Calculated properties

ferroelectric orthorhombic hafnia, F–Ti defect pair (F_O–Ti_Hf), charge +2, spin 1/2, on the O site with 3 Hf at a mean 2.10 Å, about C1 symmetry, nucleus: O with 1 Ti at 2.10 Å, 2 Hf at 2.16 to 2.33 Å and 1 O at 2.23 Å, with the most spin by DD-PBE0 on HSE06 geometries (remark: the electron may be partly the host's own) => isotropic hyperfine interaction with the oxygen-17 nucleus -58.0 MHz, ¹⁷O dipolar hyperfine coupling T (A∥ = a_iso + 2T) -91.6 MHz, nuclear quadrupole coupling constant of ¹⁷O -8.41 MHz, net spin within the atom's Voronoi cell 0.583 electrons
HfZrO₄ (HZO) in Pc, La–W defect pair (La_Zr–W_Hf), polar orthorhombic phase, Hf and Zr in alternate (001) planes, charge -2, spin 3/2, about C1 symmetry, nucleus: W with 6 O at 2.05 to 2.21 Å, part of the defect and with the most spin by DFT-HSE06 => net spin within the atom's Voronoi cell 2.151 electrons, s-projected spin magnetization within the atom's PAW sphere 0.134 electrons, l = 1 component of the spin population in the atom's PAW sphere 0.006 electrons, atomic d spin population ρ_d (PAW sphere) 1.977 electrons, f-orbital spin population in the atom's PAW sphere 0.002 electrons